Q: What does TASK give for monoclinic Ta4NbV2 [#11]?
A: The calculated band gap is 0.00 eV.

Q: What does MACE-MPA-0 (machine-learned potential) give for triclinic Co2PtCu4 [#1]?
A: The shear modulus (Hill average) is 61.63 GPa, the Young's modulus (Hill average) is 163.7 GPa, the highest zone-centre vibration of the computed cell is 216.3 cm⁻¹, the energy of mixing from Pt3Cu4 and Co3Cu4 in the R3 structure is -13.64 meV/atom, the Poisson's ratio (Hill average) is 0.328 and the longitudinal speed of sound in a polycrystal is 4.685 km/s.

Q: What does GGA-PBEsol give for monoclinic CsRbIn2As2O [#8]?
A: The volume is 28.2 Å³ per atom.

Q: What does BEEF-vdW give for a (10-10)-oriented surface of hexagonal Sc3RuRh2Ga3 [#189] (18.9 Å thin film)?
A: The density of states within about 0.2 eV of the Fermi level is 0.661 states/eV per atom.

Task: estimate the MS1 result for P substituting for Se in Sr2Mn2OSe2F2 [I4/mmm] (1 in 8) (remark: doubtful).
Answer: net spin moment of the cell 0.048 μB and largest spin moment on one atom 4.308 μB

Q: What does GGA-PBEsol give for a neutral P vacancy (site 5 of 5) in Ga8P5As3 [R3m] (48-atom cell, from the pure elements)?
A: The formation energy is 3.33 eV.

Q: What does HSE06 give for monoclinic ordered BeMg2Te1.5SeS0.5 [#8]?
A: The volume is 25.6 Å³ per atom.

Task: estimate the HSE06 result for a neutral Na-on-Cd antisite in Na6CdGe2 [C2/m] (36-atom cell) (remark: doubtful).
Answer: density of states within about 0.4 eV of the Fermi level 0.218 states/eV per atom

Task: estimate the GGA-PBEsol result for triclinic Rb2Li2SiO4 [#2].
Answer: formation energy -2.28 eV per atom

Q: What does r2SCAN+D3(BJ) give for a neutral In-on-Ga antisite (site 2 of 3) in InGa5P6 [Pmm2] (24-atom cell, from the pure elements)?
A: The formation energy is 0.49 eV.

Task: estimate the PET-OMat-S (machine-learned potential) result for the (10-10) surface of PdPtSb2 [P-3m1] (14.3 Å film).
Answer: surface energy 0.58 J/m²

Task: estimate the GGA-PBEsol result for a (010)-oriented surface of orthorhombic Ba2PtSi [#38] (10.1 Å thin film).
Answer: density of states within about 0.2 eV of the Fermi level 0.813 states/eV per atom

Task: estimate the GGA-PBEsol result for the Ta_i^× defect in trigonal NaBa2Ta3O9 [#164] (relative to the pure elements, supercell of 30 atoms).
Answer: formation energy 6.39 eV

Task: estimate the GGA-PBEsol result for a (110)-oriented surface of orthorhombic CaPtP [#26] (3.8 Å thin film).
Answer: calculated smallest direct gap 0.580 eV

Q: What does GAM give for tetragonal CaLaYAg [#99] (remark: doubtful)?
A: The mean Fermi velocity is 1.823 10⁵ m/s.

Task: estimate the HSE06 result for a neutral Sn vacancy in ScCuSnS3 [Cmc21] (36-atom cell).
Answer: calculated widest gap near the Fermi level 2.003 eV and calculated gap between filled and empty levels 0.000 eV